Crystal; Space group; Case; Method; Remark; Result
BiRu2O6; P-31m; (0001) surface; r2SCAN; -; surface energy 0.66 J m-2
kesterite Ag₂ZnSiSe₄; -; -; r2SCANh; without LO-TO splitting; highest optical phonon frequency at Γ 404 cm^-1